Calculated properties

Q: What does HSE06 hybrid DFT give for Mn replacing Al in α-aluminum oxide (charge 0, spin 2, about C1 symmetry, nucleus: O with 3 Al at 1.83 to 1.94 Å and 1 Mn at 1.96 Å, 1.96 Å from the atom with the most spin)?
A: The ¹⁷O principal hyperfine coupling constant (smallest in magnitude) is -7.35 MHz, the intermediate-magnitude principal value of the ¹⁷O hyperfine tensor is -8.29 MHz, the largest-magnitude principal value of the ¹⁷O hyperfine tensor is -11.0 MHz and the core-polarization contribution to the ¹⁷O isotropic hyperfine coupling constant is 1.60 MHz.

Task: estimate the ωB97X-D3(BJ) result for the reactant-side complex (gas-phase protolysis, Al(CH₃)₂Cl + H₂O₂ → Al(CH₃)(OOH)Cl + CH₄) (singlet).
Answer: length of the Al–C bond that is cleaved in the reaction 1.95 Å, Mayer bond order for the aluminum–carbon bond that undergoes cleavage in the reaction 1.08, length of the H–O bond that is cleaved in the reaction 0.97 Å, Mayer bond order for the hydrogen–oxygen bond that undergoes cleavage in the reaction 0.93, r(Al–O) for the bond made in the reaction 2.02 Å and MBO(Al–O) for the bond formed during the reaction 0.49

Task: estimate the TASK on r2SCAN geometries result for SiGe (F-43m) with Tl on 1.56% of the Si sites (3.7×10²⁰ cm⁻³) (ordered alloy, periodic array of neutral dopants, at the undoped r2SCAN lattice, no spin-orbit coupling) (remark: not checked against measurements).
Answer: rigid-band E_V − E_F of the undoped host at the same hole density 0.213 eV and Fermi-level density of states N(E_F) for the same number of holes in rigid host bands 2.7e+21 per eV per cm³

Q: What does transition-state theory on ωB97M-V//r2SCAN+rVV10 give for the reaction H* + H* → H2(g) (recombinative desorption) at two bonded surface atoms (In-H and N-H) on otherwise clean InN(112̄0) surface (1.40 nm² cell) (remark: r2SCAN+rVV10 missed its lab check on barriers)?
A: The log10 k (k in s⁻¹) at 400 °C is -3.9, the log10 k (k in s⁻¹) at 550 °C is -0.8 and the log10 k (k in s⁻¹) at 700 °C is 1.4.

Task: estimate the RPBE on r2SCAN geometries result for one impact of a neutral 25 eV Ar atom on H-terminated Si(111) with 5.2 H per nm² replaced by Br (incident along the normal, aimed at a point 0.1 Å from the highest Si atom, on a line that passes 0.11 Å from H 1.5 Å above the top and 0.10 Å from Si at the top, slab at 0 K, at the moment of the greatest force on the projectile) (remark: not checked against measurements; one trajectory, not a mean).
Answer: potential energy U, with U = 0 for the slab at rest and the projectile infinitely far away 7.55 eV

Q: What does r2SCAN + defect scattering theory give for off-center Cl on the Al site in Mo3Al8 (space group C2/m, No. 12) (Al on Wyckoff site 4i with its nearest neighbor (Al) at 2.65 Å, monoclinic β = 101°) (remark: not checked against measurements; only the initial slope, as a whole at.% may add far less; may not be converged with the cell's size)?
A: The isotropic average of the dilute-limit defect resistivity per at.% is 14700 μΩ cm per at.%, the dilute-limit defect resistivity per at.% for current along a is 11000 μΩ cm per at.%, the specific residual resistivity along the b axis (dilute limit) is 21700 μΩ cm per at.% and the specific residual resistivity along the c axis (dilute limit) is 12200 μΩ cm per at.%.

Task: estimate the rev-vdW-DF2 result for the H-transfer step from adsorbed NHN to the Ir(100) surface, NHN* → N₂* + H* (remark: not checked against measurements).
Answer: energy of reaction with all species adsorbed separately -0.40 eV

Task: estimate the r2SCAN+rVV10 result for Rh_4 cluster on the clean IrO₂(110) surface (lowest flat-lying form) (remark: may include a change of the surface itself; the thin slab distorts).
Answer: shortest intracluster Rh–Rh distance 2.40 Å, minimum distance to surface O atoms 2.07 Å, Σq_Bader over the cluster atoms 1.45 e, cluster net spin magnetic moment from Hirshfeld analysis 4.2 Bohr magnetons and cluster adhesion energy referenced to the unrelaxed gas-phase cluster in its supported shape (positive means bound) 9.97 eV

Q: What does r2SCAN meta-GGA give for N on O's site next to interstitial H in HfO2 (space group Pca21) (charge +2, at a 3-fold site of O, C1 symmetry, local vibrational mode: the 3rd highest of 4, a bend or wag of H across its bond to N)?
A: The harmonic vibrational wavenumber is 900 cm^-1, the ν̃_harm (¹⁴N → ¹⁵N at the defect's N) is 894 cm^-1 and the ω_harm (¹⁶O→¹⁸O, one O at 1.50 Å from defect N) is 898 cm^-1.

Q: What does optB88-vdW//rev-vdW-DF2 give for the reaction CH3CH(CH3)OH* → CH3C(CH3)OH* + H* on Ru(0001) precovered with 9.8 CO per nm² (1.02 nm² cell) (remark: the same calculation in rev-vdW-DF2 missed its lab check on clean surfaces' barriers; the barrier may be too high, as the path starts above the reactants' lowest state; the barrier may be too low, as DFT didn't follow the whole path)?
A: The E_TS − E_IS, with the adsorbed reactant as initial state is 1.19 eV.

Q: What does ωB97M-V/SMD//B3LYP-D4 give for the reaction H₂O₂ + Ge(OH)₂(GeH₃)(OGeH₃) → Ge(OH)₂(OOH)(GeH₃) + GeH₃(OH) in aqueous solution (undissociated molecules at 1 mol/L in pure water, no explicit solvent) (remark: checked against only a few measurements)?
A: The Gibbs free energy change for the reaction at 25 °C is 8.7 kJ/mol and the electronic energy difference ΔE_el (products minus reactants) is 12.7 kJ/mol.

Task: estimate the r2SCAN meta-GGA result for the O-H pair (O_As–Hᵢ) in zincblende aluminum arsenide (space group F4̄3m) (charge +2, Cs symmetry, local vibrational mode: the 3rd highest of 7, a bend or wag of H across its bond to O).
Answer: proportion of the vibrational mode's kinetic energy localised on the hydrogen of the defect 0.74, proportion of the vibrational mode's kinetic energy localised on the oxygen of the defect 0.16, KE(Al)/KE(mode) for Al at 1.93 Å from defect O (higher ratio of 2 such atoms) 0.04, fraction of the mode's kinetic energy on an Al atom 1.93 Å from the defect's O (smaller fraction of 2 such atoms) 0.04 and angular deviation from ⟨100⟩ of the motion of the hydrogen atom in the defect 12 °

Q: What does RPBE on r2SCAN geometries give for K on Mo's site in Mo2C (space group Pbcn) (rich limits set by the pure elements or spontaneous vacancies, ignoring other compounds) (remark: not checked against measurements)?
A: The defect formation energy of dissolved K, Mo-rich chemical potentials, bulk K reference is 6.08 eV and the defect formation energy of dissolved K, C-rich chemical potentials, bulk K reference is 5.81 eV.

Q: What does r2SCAN+rVV10 give for the etch step (*O)3SiF + HF(g) + NH3(g) → (*O)2SiF2 + *OH + NH3(g) (HF breaking the Si-O back bond, with NH3 as the proton's relay) on a-SiO₂, surface OH number density = 4.1 per nm² (at a site where one Si atom starts bonded to F at 1.59, O at 1.60, O at 1.63, O at 1.63 Å, 1.45 nm² cell) (remark: this method missed its lab check on barriers; a better way to the gas may need less; one patch of a glass that a learned potential made; one site of one small amorphous model; the reference surface relaxed to a lower form; the surface is metastable, as it has a lower form)?
A: The maximum energy climb along the path through desorption, from any state to a later one is 0.76 eV.

Task: estimate the HSE06 ΔSCF on r2SCAN geometries result for an In atom (neighbours O at 2.05, 2.11, 2.11, 2.22 and 2.26 Å; nearest metal Ga at 2.91 Å; 2.28 Å from the defect) at an O vacancy (charge +2; the missing O was bonded to 1 In and 2 Ga; nearest metals In at 2.3 Å, Ga at 2.3 Å, Ga at 2.4 Å, In at 2.9 Å and In at 3.4 Å) in amorphous 3:2:1 indium-gallium-zinc oxide (remark: not checked against measurements; a learned potential made the glass; includes a lasting rearrangement of the glass; without the cell's charged background, about 0.2 eV higher per unit of positive charge).
Answer: E_B(In 3d) − ⟨E_B(In 3d, defect-free film)⟩ 0.58 eV

Task: estimate the r2SCAN meta-GGA result for a Ga atom (bonded to 4 O; 2.29 Å from the defect) at interstitial H (charge -1; as H on metal; nearest metals Ga at 1.6 Å, Ga at 2.3 Å, Ga at 2.6 Å, Ga at 3.0 Å and Ga at 3.2 Å) in gallium zinc oxide (amorphous, 5 Ga per 1 Zn) (remark: such values missed their lab check; a learned potential made the glass; usually not the lowest form at this charge).
Answer: NQCC C_Q for Ga-71 -12.9 MHz and asymmetry η_Q of the quadrupole coupling tensor 0.56

Q: What does HSE06 + one-dimensional multiphonon theory give for Be on Ga's site next to Mg on Ga's site in wurtzite GaN (space group P63mc) (net spin 1 μB at charge +1 and 0 μB at charge 0) (remark: one charge is never the lowest (negative U); the spin is unsure; such values missed their lab check badly, and real capture can be far faster)?
A: The direct nonradiative multiphonon hole capture cross section at T = 300 K, initial charge state 0 is 2e-16 cm², the direct nonradiative multiphonon hole capture cross section at T = 150 K, initial charge state 0 is 1.1e-16 cm², the direct nonradiative multiphonon hole capture cross section at T = 450 K, initial charge state 0 is 3.1e-16 cm², the hole capture coefficient C_p at 300 K by direct multiphonon capture, initial charge state 0 is 2e-09 cm³/s and the local Arrhenius activation energy of the cross-section for capturing a hole at charge 0, near 300 K is 0.03 eV.

Task: estimate the HSE06 ΔSCF on r2SCAN+rVV10 geometries result for a C atom (in C2H5; bonded to 3 H and C) of reacted ZnEt2 (split into C2H6OZn (with OH from the slab, on O) and C2H5 (on Ge)) on OH- and H-passivated Ge(100)-2×1 (one of each per dimer, OH lining one side of the row and H the other) (coverage 0.78 per nm²) (remark: not checked against measurements; other products may be lower).
Answer: C 1s BE shift relative to C bonded to 3 H and C in isolated gas-phase DEZ -1.16 eV

Task: estimate the RPBE//rev-vdW-DF2 result for the reaction HCO* → CH* + O* on Hf/N-terminated HfN(100).
Answer: E_TS − E_IS, with the adsorbed reactant as initial state 1.39 eV

Q: What does PBEsol ΔSCF on r2SCAN+rVV10 geometries give for a surface O atom (bonded to Ta; accepting an H bond from N; 0.4 Å below the adsorbate-free surface's top heavy atom) beside reacted SiMe3(NMe2) (turned into C5H16NSi (with H from the slab, with no bond to the surface)) on non-crystalline Ta₂O₅ carrying 4.7 OH per nm² of surface (coverage 0.79 per nm²) (remark: its lab check passed, but had no case like this; one small patch, and a learned potential made the glass; the surface is metastable, as it has a lower form; other products may be lower)?
A: The O 1s core ionization energy (relative to the vacuum level of the surface with no adsorbate, calibrated using one experimental peak) is 534.95 eV and the XPS chemical shift of O 1s from the substrate component is -0.39 eV.

Task: estimate the HSE06 on r2SCAN geometries result for an O atom (bonded to 1 In and 3 Zn; 3.49 Å from the defect) at interstitial H (charge +1; as a hydroxyl; nearest metals Zn at 2.3 Å, Zn at 2.5 Å, Zn at 2.5 Å, In at 2.6 Å and Zn at 2.7 Å) in indium zinc oxide (amorphous, 1 In per 2 Zn) (remark: such values missed their lab check; a learned potential made the glass).
Answer: electric quadrupole coupling constant C_Q of the O-17 nucleus -2.32 MHz

Task: estimate the HISS + transition-state theory with a kT/h prefactor result for an O vacancy near the interface of amorphous SiO₂ on single-layer MoS₂ (4.5 Å into the amorphous SiO2 from interface 1, total charge +1, reaction: Si-H-Si → Si-Si + H on a nearby anion) (remark: one path at one site in one model; not checked against measurements).
Answer: lg(k_f/s⁻¹), ZPE-corrected, at 125 °C -14.7 and lg(k_f/s⁻¹), ZPE-corrected, at 400 °C -3.2

Task: estimate the RPBE//rev-vdW-DF2 result for the reaction Al(Me-amd)Cl* → AlCl* + Me-amd* on Al-terminated Ni2Al3(10-11) (Me-amd: N,N'-dimethylacetamidinate).
Answer: E_TS − E_IS, with the adsorbed reactant as initial state 0.54 eV

Task: estimate the rev-vdW-DF2 result for gaseous MnC8H28N2Si4, the monomer of Mn2(C4H14NSi2)4 (C4H14NSi2 has SMILES C[SiH](C)[N-][SiH](C)C) (from the crystal with space group P-1, 1 formula unit per primitive cell) (remark: the crystal's bond lengths may be wrong, to judge by measurements).
Answer: lowest harmonic vibrational frequency 6 cm^-1